DFT results

HSE06@PBE run on SnSSe in C2/m finished: calculated direct gap Eg,dir = 1.683 eV
HSE06@PBE run on GaAlAs₂ in P3m1, (11-20)-oriented surface, 6.1 Å slab finished: calculated direct gap Eg,dir = 1.633 eV
HSE06@PBE run on Au₂S₃ in Fdd2, (010)-oriented surface, 3.6 Å slab (remark: doubtful: the step to a band edge, which was taken from another method's bands, may not hold here) finished: calculated direct gap Eg,dir = 0.192 eV
DFT-PBE run on HfSiO₄ in P6₃mc, (10-10)-oriented surface, 5.1 Å slab finished: calculated direct gap Eg,dir = 4.462 eV